r²SCAN predicts that a Zn atom (bonded to 4 O; 3.73 Å from the defect) at an O vacancy (charge +2; the missing O was bonded to 2 Ga and 2 Zn; nearest metals Ga at 2.1 Å, Zn at 2.2 Å, Zn at 2.5 Å, Ga at 2.6 Å and Ga at 3.4 Å) in amorphous mixed oxide of indium, gallium and zinc in the atomic proportions 1:2:1 (remark: such values missed their lab check; a learned potential made the glass) has a C_Q(⁶⁷Zn) of -16.4 MHz and a quadrupolar asymmetry of 0.83.
r2SCAN with semicore states predicts that an O atom (bonded to 2 In and 2 Zn at 1.87 to 2.17 Å) in amorphous In-Ga-Zn oxide (In:Ga:Zn = 2:1:2) (defect-free, quenched sample 5) (remark: such values missed their lab check; a learned potential made the glass) has a ¹⁷O quadrupolar coupling constant C_Q of -2.24 MHz.
ωB97M-V//r2SCAN+rVV10 predicts that Ru(EtCp)2 adsorbed on Ge(100)-(2×1), with one OH and one H on each dimer, and every OH on the same side of the row (coverage 0.78 per nm², intact) (remark: not checked against measurements) has an electronic adsorption energy ΔE_ads, exothermic negative of -0.94 eV.
r²SCAN gives W diffusion along the bcc-Mo Σ13 (510)[001] symmetrical tilt grain boundary (remark: this method missed its lab check; may depend on the cell's width) a tungsten interstitial or interstitialcy migration barrier in the [15̄0] direction of 4.04 eV.
LDA gives Sr₅Ti₄O₁₃ in the Ruddlesden-Popper structure with lanthanum on strontium sites and scandium on titanium sites (2 La and 2 Sc in 2 formula units) (minimum-energy arrangement found, unstressed, space group P1̄, Ruddlesden-Popper parent axes a ≤ b) (remark: the same calculation in r2SCAN+rVV10 missed its lab check) a soft-mode wavenumber along a of 109 cm-1, a soft phonon frequency for polarization along b of 109 cm-1, a polar soft-mode frequency ωSM along c of 193 cm-1, a soft-mode fraction of the ionic dielectric constant along a of 0.16, a b-axis soft-mode contribution normalized to the b-axis ionic dielectric constant of 0.13 and a proportion of the ionic dielectric response along c arising from the soft phonon of 0.15.
HSE06 predicts that a Ga atom (bonded to 4 O at 1.82 to 1.90 Å; 3.2 Å from the defect's centre; 3.5 Å into the amorphous InGaZn4O7 from the interface) at an O vacancy with added N (charge +2; spin moment 1 μB; 0.6 Å into the amorphous InGaZn4O7 from the interface) in a stack of amorphous Al₂O₃ on an amorphous InGaZn₄O₇ substrate (remark: one small model of the interface; includes a wider rearrangement of the stack) has an IAO-derived net atomic charge q(Ga) in the ground state of 0.97 e.
r2SCAN-D4//ωB97X-D3(BJ) gives the reactant complex of the gas-phase protolysis MoH2(EtCp)2 + HCl → MoH(EtCp)2Cl + H2 (spin singlet) (remark: not checked against measurements) a ΔH_298 with respect to the isolated reactants of -39.8 kJ/mol.
r2SCAN molecular dynamics predicts that the recoil ejection of Ti from the surface of O/TiN(100) at a coverage of 8.4 atoms/nm² on the initially bare surface (kick along the outward normal to Ti, 1 Ti-N and 4 Ti-O bonds to the surface, 0.25 Å below the highest atom, 0.71 nm² cell at 0 K, one trajectory at 19.31 eV recoil) has an outward z-displacement of Ti at time 62.88 fs of 3.56 Å, an outward z-displacement of Ti at time 79.63 fs of 4.07 Å, an outward z-displacement of Ti at time 96.47 fs of 4.52 Å and an outward z-displacement of Ti at time 116.12 fs of 5.01 Å.
HSE06 on r2SCAN geometries predicts that an O atom (neighbours Ga at 1.85 Å (which has 4 O), Zn at 1.94 Å (4 O), Zn at 1.98 Å (4 O), Zn at 2.27 Å (3 O); 4.71 Å from the defect) at an O vacancy holding one H (charge 0; as H on metal; the missing O was bonded to 1 Ga and 3 Zn; nearest metals Zn at 1.9 Å, Zn at 2.1 Å, Ga at 2.1 Å, Zn at 3.0 Å and Ga at 3.3 Å) in Ga-Zn-O in the amorphous phase (Ga:Zn at. ratio 1:1) (remark: not checked against measurements; a learned potential made the glass; the structure isn't a minimum in HSE06; it may ionize in a larger cell; this form is never the stable one in HSE06) has a ¹⁷O isotropic hyperfine coupling constant of -126 MHz, a ¹⁷O hyperfine principal value (smallest in magnitude) of -118 MHz, an intermediate-magnitude principal component of the oxygen-17 hyperfine interaction of -118 MHz and a largest-magnitude principal value of the ¹⁷O hyperfine tensor of -141 MHz.
PBEsol on r2SCAN geometries gives interstitial Zr in amorphous HfO₂ (net charge +1, Fermi energy at midgap, cell average over ground-state sites) (remark: not checked against measurements; a learned potential made the glass; charge or spin leaves the guest in some cells; this method may prefer other sites) an incorporation energy with respect to bulk Zr of -0.67 eV and an incorporation energy relative to an isolated Zr atom of -7.46 eV.
RPBE//rev-vdW-DF2 predicts that HI adsorbed on Rh(111) already carrying 9.9 CO adsorbates per square nanometre (slab area 1.01 × 10⁻¹⁴ cm² per cell) (remark: the same calculation in rev-vdW-DF2 missed its lab check on clean surfaces; the layer rearranges into a higher form than its reference, and a lower one may exist; an adsorbed state may be short-lived) has an E_ads − E_ads(clean surface), positive if weaker of 0.95 eV.
PBEsol on r2SCAN+rVV10 geometries gives ferroelectric orthorhombic (Pca2_1) Hf₀.₅Zr₀.₅O₂(111) sandwiched between short-circuited Rh(111) electrodes (6 cation planes thick, ordered alloy, fcc Rh strained to fit the film, abrupt single-domain model, polarization counted from cubic fluorite, with 1 O removed for each outermost cation at its top interface, at the bottom electrode) (remark: the same calculation in r2SCAN+rVV10 missed its lab check; includes any change in the interface's bonding) an electron barrier change ΔΦn upon polarization switching (away from the electrode minus toward it) of -0.16 eV.
optB86b-vdW on r2SCAN geometries predicts that lanthanum diffusion via vacancies in intermetallic PtAl₂ (space group Fm3̄m) (Al-substitutional, in a pair with V_Al, rich limits at Δμi = 0 or zero vacancy formation energy, whichever is reached first, without other compounds) (remark: the same calculation in r2SCAN missed its lab check; may not be converged with the cell's size; diffusion in real samples may be far faster) has a Pt-rich activation energy for diffusion via equilibrium vacancies of 1.09 eV and an Al-rich activation energy for diffusion via equilibrium vacancies of 2.41 eV.
optB86b-vdW on r2SCAN geometries predicts that interstitial manganese diffusion in niobium nitride NbN (space group P6̄m2) (remark: not checked against measurements) has a barrier to long-range 3D migration of 2.82 eV and a highest saddle-point energy along the Mn diffusion path relative to bulk Mn of 9.44 eV.
RPBE//r2SCAN+rVV10 gives the reaction O-GaEt2* + H2O2 → O-GaEt(OOH)* + C2H6 (co-reactant's ligand exchange; following O-H* + GaEt3 → O-GaEt2* + C2H6; the grafted Ga is bonded to one O and one OH of the surface) on α-cristobalite SiO₂(101) with a single-silanol density of 4.9 nm⁻² (simulation box cross-sectional area: 1.63 nm2) (remark: r2SCAN+rVV10 missed its lab check on barriers) an activation energy from the adsorbed state of 1.29 eV, a saddle-point energy relative to the reactant asymptote of 0.91 eV and a back-reaction barrier from the surface-bound products of 1.47 eV.
HSE06-D3(BJ)//r2SCAN+rVV10 gives the reaction Al* + 3 F* + 2 H2O(g) → Al vacancy + AlF(OH)2(g) + 2 HF(g) at a top Al atom (originally bonded to 3 F and 3 O) on fluorinated α-Al₂O₃(0001) with 10.2 F/nm² (after surface restructuring, in a cell of 1.37 nm²) (remark: r2SCAN+rVV10 missed its lab check on which materials etch; the surface has many rebuilt forms, and lower ones may exist) an overall reaction energy per removed atom of 5.45 eV.
DD-PBE0 on HSE06 geometries gives a carbon–carbon defect pair (CO–CO) in monoclinic ZrO₂ (S = 1/2 center of charge -1 and roughly C1 symmetry, on one O site coordinated by 4 Zr at 2.21 Å on average and another by 3 Zr at 2.09 Å on average) (remark: this charge is never the stable one) a summed spin population Σρ(C) of 0.54 electrons, a summed spin population Σρ(O) of 0.16 electrons and a summed spin population Σρ(Zr) of 0.29 electrons.
r2SCAN-D4/SMD//B3LYP-D4 gives the aqueous cleavage of the Si-O bond of Si(NH2)3-OSiH3 (a cluster model of silicon oxynitride) by HF with H3PO4 (3 further explicit waters, etchant at 1 mol/L, its parts already together, associative path) (remark: this method missed its lab check; the change with temperature is unreliable; probably overstates the barrier, as another protonated group would leave first; a deeper minimum may come first, from which it would be higher) a log10 of the Eyring rate constant per bond (s⁻¹) at 80 °C and 1 M preassociated etchant of -1.5 and a log10 of the Eyring rate constant per bond (s⁻¹) at 160 °C and 1 M preassociated etchant of 1.2.
r2SCAN on r2SCAN+rVV10 geometries predicts that an unsupported 6-cation-layer ZrO₂ (101) slab cleaved from the tetragonal P42/nmc phase (3.6 × 3.6 × 5.2 Å cell setting, adsorbate-free, 2 Zr-site Dy dopant(s) and 1 vacant O site(s) per 45 Å² cell, dopants at mid-thickness) (remark: not checked against measurements; the doped film is only metastable) has a Dy incorporation energy per Dy (bixbyite Dy₂O₃ in, monoclinic ZrO₂ out) of -0.140 eV per Dy and a magnitude of the doping-induced change in the vacuum-level step of 0.04 eV.
HSE06 on r2SCAN geometries gives 2H-CdSe (P6₃mc) doped with Ga at 6.25% of the Cd sites (1.1×10²¹ Ga per cm³) (ordered neutral dopants, r2SCAN+rVV10 lattice parameters of the pristine host, spin-orbit coupling neglected) (remark: not checked against measurements) a Fermi energy measured from the bottom of the conduction band for rigid filling of the undoped host bands with as many electrons of 1.535 eV and a density of states at the Fermi energy for a rigid-band model of the pristine host with equal electron density of 2e+21 per eV per cm³.
DD-r2SCAN predicts that a gallium–arsenic defect pair (GaSi–AsSi) in 4H-SiC (space group P6₃mc) (global-minimum configuration found for each charge state) (remark: not checked against measurements) has a P_min (q = 0), lowest principal value of the elastic dipole tensor Pij (P > 0 for expansion) of 8.7 eV, a P2 (q = 0), elastic dipole tensor eigenvalue with P1 ≤ P2 ≤ P3 (positive for expansion) of 9.0 eV and a largest principal value of the elastic dipole tensor in charge state 0 (positive for lattice expansion) of 9.0 eV.
r²SCAN gives a hafnium atom occupying a gallium lattice site (HfGa) in gallium aluminum phosphide GaAl₃P₄ (space group P4̄3m) (atomically ordered alloy) an unpaired-electron count n_unp at a net charge of +1 of 0.0 and an unpaired-electron count n_unp at a net charge of 0 of 1.
HSE06 on r2SCAN geometries predicts that an O atom (bonded to 3 Ga; 3.69 Å from the defect) at interstitial H (charge +1; as a hydroxyl; nearest metals Ga at 2.4 Å, Ga at 2.6 Å, In at 2.6 Å, Zn at 2.8 Å and In at 3.3 Å) in amorphous mixed oxide of indium, gallium and zinc in the atomic proportions 1:4:1 (remark: such values missed their lab check; a learned potential made the glass; includes a lasting rearrangement of the glass; the sign means little, as η is near 1) has a ¹⁷O quadrupolar coupling constant C_Q of 6.39 MHz.
LAK on r2SCAN geometries predicts that a Ga atom (bonded to 4 O; 2.61 Å from the defect) at interstitial H (charge +1; as a hydroxyl; nearest metals Zn at 2.4 Å, Zn at 2.6 Å, Ga at 2.6 Å, In at 2.8 Å and Ga at 2.8 Å) in amorphous In-Ga-Zn oxide (In:Ga:Zn = 1:1:2) (remark: such values missed their lab check; a learned potential made the glass) has a quadrupole interaction constant C_Q of the ⁷¹Ga nucleus of -16.7 MHz.
RPBE//rev-vdW-DF2 gives N₂ adsorbed on Ir(211) already carrying 9.1 NH adsorbates per square nanometre (slab area 1.09 × 10⁻¹⁴ cm² per cell) (remark: the same calculation in rev-vdW-DF2 missed its lab check on clean surfaces; the layer rearranges into a higher form than its reference, and a lower one may exist) an adsorbate binding energy (negative = attractive) of 0.20 eV and an E_ads − E_ads(clean surface), positive if weaker of 0.82 eV.
PBEsol on HSE06 geometries predicts that Mg on Hf's site next to a vacancy of O in HfO2 (space group Pca21) (charge +1, spin 1/2, on the O site with 3 Hf at a mean 2.10 Å, about C1 symmetry, nucleus: O with 1 Mg at 2.06 Å and 3 Hf at 2.10 to 2.21 Å, 2.86 Å from the atom with the most spin) (remark: this charge is never the stable one; the electron may be partly the host's own) has a ¹⁷O Fermi contact term of -2.34 MHz, an anisotropic ¹⁷O hyperfine coupling constant b (A∥ = a + 2b) of -5.21 MHz and a Voronoi spin population of the atom of 0.032 electrons.
RPBE//rev-vdW-DF2 predicts that the reaction H2* + Cl* → HCl* + H* on Si-terminated PtSi(011) (axes b < a < c) precovered with 6.3 Cl per nm² (slab area 1.58 × 10⁻¹⁴ cm² per cell) (remark: the surface itself rearranges) has an activation energy of the reverse reaction from the separately adsorbed products of 1.40 eV.
HSE06 gives a copper atom occupying an aluminum lattice site (CuAl) in YAG (Y₃Al₅O₁₂) (Wyckoff 16a site with 6 O neighbours, mean distance 1.92 Å, chemical potentials set to the elemental phases) (remark: not checked against measurements) an E_f(q = -2, EF = E_VBM) of 15.10 eV.
HSE06//r2SCAN+rVV10 gives the reaction H(g) → H(surface) on initially bare β-Si3N4(10-10), after adsorbing 9.1 H per nm² (1.32 nm² cell) (remark: not checked against measurements; a rebuilt layer, which a real surface needn't reach) an integral reaction energy at this coverage, averaged from zero coverage of -3.85 eV.
harmonic transition-state theory on RPBE//rev-vdW-DF2 predicts that Cl transfer from adsorbed SiClI to the Ni/Si-terminated NiSi(010) surface (unit cell with b < a < c) to give SiI* and Cl* has a log₁₀ of the forward rate constant kf (s⁻¹) at 200 °C of 6.1, a log₁₀ of the forward rate constant kf (s⁻¹) at 300 °C of 7.3, a log₁₀ of the forward rate constant kf (s⁻¹) at 400 °C of 8.1 and a base-10 logarithm of the per-site reverse rate constant in s⁻¹ at 300 °C and unit coverages of 4.6.
ωB97M-V//ωB97X-D3(BJ) gives electron-impact ion-pair formation from the gas-phase LaCl₃–pyridine adduct, giving LaCl₃⁻ and the pyridine radical cation with the electron scattered (py: pyridine) (remark: not checked against measurements) a thermodynamic energy threshold E_thr at 0 K of 9.15 eV.
r2SCAN+rVV10 predicts that a lone Mn adatom on 1.5% biaxially compressed Cu(111) has a distance to the closest Cu atom at the transition state for the easiest surface hop of 2.41 Å, a height above the topmost atom of the clean surface at the saddle point of the lowest-barrier hop of 1.95 Å, a Bader charge at the transition state of the lowest-barrier hop of 0.60 e and an adatom local spin magnetic moment, magnitude, by Hirshfeld analysis at the saddle of the minimum-barrier hop of 4.87 μ_B.